{"compound": "cubic Ge(110) deposited on cubic AlAs(110)", "method": "HSE06", "VBO (Ge relative to AlAs) [eV]": 1.20, "expt.": "the interface of Ge with AlAs: valence band offset = 0.95 eV (in size, amorphous Ge deposited on AlAs(110), photoemission)"}
{"compound": "hexagonal Hf(0001) contact to trigonal SiO2(10-10)", "method": "r²SCAN+rVV10 with HSE06 band edges", "remark": "this method failed a lab check: a barrier's change between two metals on one substrate", "n-type SBH [eV]": 2.56, "p-type SBH [eV]": 5.30}
{"compound": "P_Ge at the PtGe2(100)/Ge(001) interface", "system": "0.78×10¹⁴ per cm²", "method": "r²SCAN", "remark": "the Fermi level reaches a band edge; an idealized interface; this method failed its lab check", "electron Schottky barrier height shift, doped minus undoped [eV]": 0.00}
{"compound": "YNi on 3C-SiC(001)", "method": "r²SCAN", "interface energy [J/m^2]": 1.32}